Calculated properties

Pt₃Ge (I4/mcm), (1 0 1) surface plane by r2SCAN meta-GGA (remark: on (101), nearest to Ge and Pt) -> r2SCAN activation energy for H₂O dissociation from the gas phase 0.34 eV, dissociation barrier of adsorbed H₂O (r2SCAN) 0.76 eV, r2SCAN transition-state energy for H₂O dissociation 0.34 eV, r2SCAN dissociative adsorption energy of H₂O (adjacent fragments) -0.37 eV
Tb2PtAl4Si2 (I4/mmm), (101) surface by r2SCAN meta-GGA -> surface energy γ 1.28 J m-2
Ca₆PbO₈ (Fm-3m) by DD-r2SCANH with spin-orbit coupling -> bandgap difference (lowest direct − fundamental, DD-r2SCANH) 0.10 eV
CoRh₂Se₄ (C2/m) by r2SCAN meta-GGA -> heat of formation -0.44 eV atom⁻¹
CaAl₂Se₂S₂ (Cccm) by the study of doping limits (r2SCAN+rVV10, against HSE06's band edges) -> depth of the n-type pinning level below the bottom of the conduction band 1.29 eV, EF − EV at the p-type doping limit 0.52 eV
Mg₂O(SO₄) (C2/m) by r2SCAN+rVV10 -> net spin moment 0.00 Bohr magnetons per atom
InRe₄C₁₄O₁₄I₃ (C2/c) by r2SCAN+rVV10 -> crystal density 4.13 g cm⁻³, decomposition energy ΔEd (compound minus competing phases) 272 meV per atom, E_coh per atom 5.89 eV atom⁻¹
Sr₂₀Au₇InO₃₂ (I-42m) by r2SCANh -> net spin moment 0.00 Bohr magnetons per atom